formula, symmetry, functional, result
LiMg2Pt5, I4/mmm, r2SCAN, imaginary dielectric function ε_2 (interband only) at 3 eV 12; imaginary dielectric function ε_2 (interband only) at 5 eV 5.6
Ir2Te3, R-3c, r2SCAN, imaginary dielectric function ε_2 (interband only) at 3 eV 16; imaginary dielectric function ε_2 (interband only) at 5 eV 7.7
Ge2Ru2Y, I4/mmm, r2SCAN, imaginary dielectric function ε_2 (interband only) at 0.5 eV 29; imaginary dielectric function ε_2 (interband only) at 0.75 eV 34; imaginary dielectric function ε_2 (interband only) at 1 eV 18; imaginary dielectric function ε_2 (interband only) at 1.25 eV 13; imaginary dielectric function ε_2 (interband only) at 1.5 eV 10; imaginary dielectric function ε_2 (interband only) at 2 eV 16
MnPd3, Fm-3m, r2SCAN, imaginary dielectric function ε_2 (interband only) at 0.5 eV 76; imaginary dielectric function ε_2 (interband only) at 0.75 eV 59; imaginary dielectric function ε_2 (interband only) at 1 eV 39; imaginary dielectric function ε_2 (interband only) at 1.25 eV 33; imaginary dielectric function ε_2 (interband only) at 1.5 eV 36; imaginary dielectric function ε_2 (interband only) at 2 eV 24
AlAuBa, P4/nmm, r2SCAN, imaginary dielectric function ε_2 (interband only) at 3 eV 7.5; imaginary dielectric function ε_2 (interband only) at 5 eV 4.3
MgTa3Ru4, Pmmm, r2SCAN, imaginary dielectric function ε_2 (interband only) at 3 eV 26; imaginary dielectric function ε_2 (interband only) at 5 eV 14
CaPd2Pt, R-3m, r2SCAN, imaginary dielectric function ε_2 (interband only) at 3 eV 9.7; imaginary dielectric function ε_2 (interband only) at 5 eV 5.1
BiHf2SbSc2, I4mm, r2SCAN, imaginary dielectric function ε_2 (interband only) at 0.5 eV 62; imaginary dielectric function ε_2 (interband only) at 0.75 eV 39; imaginary dielectric function ε_2 (interband only) at 1 eV 19; imaginary dielectric function ε_2 (interband only) at 1.25 eV 16; imaginary dielectric function ε_2 (interband only) at 1.5 eV 15; imaginary dielectric function ε_2 (interband only) at 2 eV 14
K3Pd2H4, Cmcm, r2SCAN, imaginary dielectric function ε_2 (interband only) at 0.5 eV 1.1; imaginary dielectric function ε_2 (interband only) at 0.75 eV 0.46; imaginary dielectric function ε_2 (interband only) at 1 eV 0.38; imaginary dielectric function ε_2 (interband only) at 1.25 eV 0.45; imaginary dielectric function ε_2 (interband only) at 1.5 eV 0.44; imaginary dielectric function ε_2 (interband only) at 2 eV 1.1
Ir2Ni5V2, P-1, r2SCAN, imaginary dielectric function ε_2 (interband only) at 3 eV 22; imaginary dielectric function ε_2 (interband only) at 5 eV 6.9
BaAgGa, C2/m, r2SCAN, imaginary dielectric function ε_2 (interband only) at 3 eV 9.5; imaginary dielectric function ε_2 (interband only) at 5 eV 5.3
BInIrRh2, P4/mmm, r2SCAN, imaginary dielectric function ε_2 (interband only) at 0.5 eV 17; imaginary dielectric function ε_2 (interband only) at 0.75 eV 16; imaginary dielectric function ε_2 (interband only) at 1 eV 18; imaginary dielectric function ε_2 (interband only) at 1.25 eV 20; imaginary dielectric function ε_2 (interband only) at 1.5 eV 32; imaginary dielectric function ε_2 (interband only) at 2 eV 34
Si4Sr3, Immm, r2SCAN, imaginary dielectric function ε_2 (interband only) at 0.5 eV 24; imaginary dielectric function ε_2 (interband only) at 0.75 eV 21; imaginary dielectric function ε_2 (interband only) at 1 eV 20; imaginary dielectric function ε_2 (interband only) at 1.25 eV 11; imaginary dielectric function ε_2 (interband only) at 1.5 eV 7.7; imaginary dielectric function ε_2 (interband only) at 2 eV 5.4
ZrNbMo, I4mm, r2SCAN, imaginary dielectric function ε_2 (interband only) at 0.5 eV 132; imaginary dielectric function ε_2 (interband only) at 0.75 eV 55; imaginary dielectric function ε_2 (interband only) at 1 eV 33; imaginary dielectric function ε_2 (interband only) at 1.25 eV 23; imaginary dielectric function ε_2 (interband only) at 1.5 eV 21; imaginary dielectric function ε_2 (interband only) at 2 eV 33
AlGaPd, F-43m, r2SCAN, imaginary dielectric function ε_2 (interband only) at 3 eV 7.0; imaginary dielectric function ε_2 (interband only) at 5 eV 4.4
NiTi2S4, Cm, r2SCAN, imaginary dielectric function ε_2 (interband only) at 0.5 eV 20; imaginary dielectric function ε_2 (interband only) at 0.75 eV 22; imaginary dielectric function ε_2 (interband only) at 1 eV 22; imaginary dielectric function ε_2 (interband only) at 1.25 eV 17; imaginary dielectric function ε_2 (interband only) at 1.5 eV 14; imaginary dielectric function ε_2 (interband only) at 2 eV 13